Computed values

With HSE06 on r2SCAN geometries, we obtain for a Ga atom (bonded to 4 O; 3.62 Å from the defect) at interstitial H (charge -1; as a hydroxyl; nearest metals Ga at 2.3 Å, Ga at 2.8 Å, Ga at 2.8 Å, Ga at 2.8 Å and Ga at 3.2 Å) in amorphous In-Ga-O with In:Ga = 1:5 (remark: such values missed their lab check; a learned potential made the glass; the structure isn't a minimum in HSE06; metals trap two of the electrons, and in HSE06 such forms are almost never as stable as charge +1; the sign means little, as η is near 1) a quadrupole interaction constant C_Q of the ⁷¹Ga nucleus of 26.9 MHz.

With HSE06 on r2SCAN geometries, we obtain for a Ga atom (bonded to 5 O; to 4 O without the defect; 3.25 Å from the defect) at an O vacancy with one H 3.6 Å away (charge -1; as H on metal; the missing O was bonded to 2 In and 1 Zn; the metals nearest to the vacant site are Zn at 1.4 Å, Ga at 1.5 Å, In at 2.4 Å, Zn at 2.9 Å and Zn at 3.5 Å) in amorphous InGaZnO4 (cooled at 3 K/ps) (remark: such values missed their lab check; a learned potential made the glass; metals trap two of the electrons, and in HSE06 such forms are almost never as stable as charge +1) a quadrupole interaction constant C_Q of the ⁷¹Ga nucleus of 12.7 MHz.

Calculations on a Ga atom (bonded to 4 O at 1.78 to 1.89 Å) in amorphous Ga-Zn-O with Ga:Zn = 5:1 (non-defective cell, melt-quench realization 6) with LAK on r2SCAN geometries (remark: such values missed their lab check; a learned potential made the glass) yield a quadrupole interaction constant C_Q of the ⁷¹Ga nucleus of -16.9 MHz.

With r2SCAN with semicore states, we obtain for a Ga atom (bonded to 4 O at 1.83 to 1.87 Å) (the higher in coupling of 2 such) in amorphous In-Ga oxide (In:Ga = 1:2) (defect-free, quenched sample 6) (remark: such values missed their lab check; a learned potential made the glass) a quadrupole interaction constant C_Q of the ⁷¹Ga nucleus of 16.4 MHz.

With LAK on r2SCAN geometries, we obtain for a Ga atom (bonded to 4 O at 1.84 to 1.93 Å) in amorphous InGaZnO_x (In/Ga/Zn molar ratio 2/1/2) (non-defective cell, melt-quench realization 5) (remark: such values missed their lab check; a learned potential made the glass) a quadrupole interaction constant C_Q of the ⁷¹Ga nucleus of 17.3 MHz.

Calculations on a Ga atom (bonded to 4 O; to 5 O without the defect; 1.73 Å from the defect) at an O vacancy (charge 0; the missing O was bonded to 3 Ga; nearest metals Ga at 1.6 Å, Ga at 1.7 Å, Ga at 1.8 Å, Ga at 3.2 Å and Ga at 3.4 Å) in Ga₂O₃ with an amorphous structure with LAK on r2SCAN geometries (remark: such values missed their lab check; a learned potential made the glass) yield a quadrupole interaction constant C_Q of the ⁷¹Ga nucleus of 13.1 MHz.

With DFT-r2SCAN, we obtain for a Ga atom (bonded to 5 O; 3.13 Å from the defect) at interstitial H (charge -1; as H on metal; nearest metals Ga at 1.6 Å, Zn at 2.1 Å, Ga at 2.3 Å, Ga at 2.9 Å and Ga at 3.1 Å) in amorphous Ga-Zn oxide (Ga:Zn = 2:1) (remark: such values missed their lab check; a learned potential made the glass; usually not the lowest form at this charge; includes a lasting rearrangement of the glass; the sign means little, as η is near 1) a quadrupole interaction constant C_Q of the ⁷¹Ga nucleus of -24.2 MHz and an EFG asymmetry parameter η of 0.90.

Calculations on a Ga atom (bonded to 4 O; 3.58 Å from the defect) at interstitial H (charge +1; as a hydroxyl; nearest metals Ga at 2.4 Å, Ga at 2.6 Å, Ga at 2.8 Å, In at 3.1 Å and Zn at 3.1 Å) in amorphous In-Ga-Zn oxide (In:Ga:Zn = 2:1:1) with DFT-r2SCAN (remark: such values missed their lab check; a learned potential made the glass; the sign means little, as η is near 1) yield a quadrupole interaction constant C_Q of the ⁷¹Ga nucleus of -17.8 MHz and an EFG asymmetry parameter η of 0.93.